DFT results

* (0001) Nb<sub>2</sub>Mo<sub>3</sub> surface (R-3m), 9.2 Å thick film: rMS-RPBEl DOS within ~0.2 eV of E<sub>F</sub> 0.996 states/eV per atom
* (001) BaRh<sub>4</sub>Sn<sub>6</sub> surface (I-42m), 4.8 Å thick film: optB88-vdW DOS within ~0.2 eV of E<sub>F</sub> 0.598 states/eV per atom
* ScHCl (R-3m), nanosheet, number of layers: 1: vdW-DF-C09 DOS within ~0.2 eV of E<sub>F</sub> 0.207 states/eV per atom
* (110) Ta<sub>2</sub>WMn surface (P4/mmm), 4.4 Å thick film: TASK DOS within ~0.2 eV of E<sub>F</sub> 0.729 states/eV per atom, spin polarization near the Fermi level -42.57 %, maximum atom-resolved spin moment 3.258 Bohr magnetons
* (0001) MnNi<sub>3</sub> surface (P6<sub>3</sub>/mmc), 6.1 Å thick film: AM05 (remark: doubtful) DOS within ~0.2 eV of E<sub>F</sub> 1.422 states/eV per atom, spin polarization near the Fermi level -38.27 %
* CaSc<sub>4</sub>Ga<sub>5</sub> (P4/mmm): LDA DOS within ~0.2 eV of E<sub>F</sub> 0.533 states/eV per atom
* B19 WIr: GGA-PBEsol DOS within ~0.2 eV of E<sub>F</sub> 0.608 states/eV per atom, ⟨v<sub>F</sub>⟩ 5.888 10⁵ m/s
* Ti<sub>2</sub>InN, slab model of the (11-20) surface, ca. 9 Å thick, in the ordered crystal's own setting, outermost In sites occupied by Tl: GGA-PBEsol DOS within ~0.2 eV of E<sub>F</sub> 0.581 states/eV per atom
* rutile VO2 (P42/mnm), (110) surface, 9.6 Å film: GGA-PBEsol DOS within ~0.2 eV of E<sub>F</sub> 0.381 states/eV per atom, spin polarization near the Fermi level 80.10 %, maximum atom-resolved spin moment 1.268 Bohr magnetons
* TaW2Mo (P4mm), (110) surface, 9.0 Å film: HSE DOS within ~0.2 eV of E<sub>F</sub> 0.534 states/eV per atom
* In2AsSb (P4/nmm): r²SCAN (remark: doubtful) DOS within ~0.2 eV of E<sub>F</sub> 0.321 states/eV per atom
* (0001) PdAu<sub>2</sub>Zn<sub>2</sub> surface (R-3m), 9.5 Å thick film: MS0 (remark: doubtful) DOS within ~0.2 eV of E<sub>F</sub> 0.228 states/eV per atom
* V<sub>9</sub>Cu (Cmmm): vdW-DF3-opt2 DOS within ~0.2 eV of E<sub>F</sub> 1.397 states/eV per atom
* Pd<sub>2</sub>Au<sub>2</sub>Bi, slab model of the (100) surface, ca. 14 Å thick, in the ordered crystal's own setting, outermost Au sites occupied by Cu: optPBE-vdW DOS within ~0.2 eV of E<sub>F</sub> 0.510 states/eV per atom
* BaIrNiAs2 (I-4m2): rev-vdW-DF2 DOS within ~0.2 eV of E<sub>F</sub> 0.911 states/eV per atom
* (10-11) RhPt<sub>4</sub> surface (R-3m), 4.8 Å thick film: r²SCAN DOS within ~0.2 eV of E<sub>F</sub> 1.601 states/eV per atom
* TiAu4 (I4/m), (101) surface, 6.7 Å film: GGA-PBEsol DOS within ~0.2 eV of E<sub>F</sub> 0.703 states/eV per atom
* ZrPt4Pd (Cmcm), (010) surface, 17.8 Å film: r²SCAN DOS within ~0.2 eV of E<sub>F</sub> 0.665 states/eV per atom
* Ir, slab model of the (0001) surface, ca. 13 Å thick, outermost iridium exchanged for ruthenium: r²SCAN DOS within ~0.2 eV of E<sub>F</sub> 1.110 states/eV per atom
* TaNb<sub>2</sub>, slab model of the (001) surface, ca. 10 Å thick, outermost niobium exchanged for vanadium: GGA-PBEsol DOS within ~0.2 eV of E<sub>F</sub> 1.266 states/eV per atom
* (0001) VRu<sub>3</sub> surface (P6<sub>3</sub>/mmc), 8.4 Å thick film: GGA-PBEsol DOS within ~0.2 eV of E<sub>F</sub> 0.950 states/eV per atom
* (10-10) IrGa<sub>2</sub> surface (P-62m), 18.4 Å thick film: GAM DOS within ~0.2 eV of E<sub>F</sub> 0.399 states/eV per atom
* (100) Sc<sub>2</sub>MnRh<sub>3</sub> surface (Cmmm), 6.5 Å thick film: LDA DOS within ~0.2 eV of E<sub>F</sub> 0.610 states/eV per atom, spin polarization near the Fermi level -13.04 %, maximum atom-resolved spin moment 4.078 Bohr magnetons
* (001) BaCa<sub>2</sub>Sn surface (Cmcm), 13.5 Å thick film: GGA-PBEsol DOS within ~0.2 eV of E<sub>F</sub> 1.058 states/eV per atom